First-principles data

the TaMn2Co3 (010) surface [Cmmm, No. 65] (18.5 Å thin film) was studied in WC, where its DOS within ~0.2 eV of EF equals 0.617 states/eV per atom, its DOS spin polarization near EF equals 23.49 % and its largest on-site spin moment equals 3.395 Bohr magnetons.
The (10-10) surface of HfPdSi [P-62m] (18.9 Å film) was studied in DFT-PBEsol, where its DOS within ~0.2 eV of EF equals 0.355 states/eV per atom.
Within DFT-PBEsol, the (10-11) surface of Pt4Ag [R-3m] (9.5 Å film) is found to have a DOS within ~0.2 eV of EF of 1.369 states/eV per atom.
Within DFT-HSE06, the (100) surface of WAl [P4/nmm] (13.0 Å film) is found to have a DOS within ~0.2 eV of EF of 0.398 states/eV per atom.
The (100) surface of CaLa4Te5 [I4/mmm] (9.0 Å film) was studied in HISS, where its DOS within ~0.2 eV of EF equals 0.509 states/eV per atom.
Within DFT-r2SCAN, Pt5Zn4Ga [P4/mmm, No. 123] is found to have a DOS within ~0.2 eV of EF of 0.219 states/eV per atom.
the Ni2AgAl3 (110) surface [P4/mmm, No. 123] (6.1 Å thin film) was studied in DFT-PBEsol, where its DOS within ~0.2 eV of EF equals 0.371 states/eV per atom.
Within DFT-HSE06, Ti3Ru3Ni2Al2 [Amm2, No. 38] is found to have a DOS within ~0.2 eV of EF of 0.374 states/eV per atom.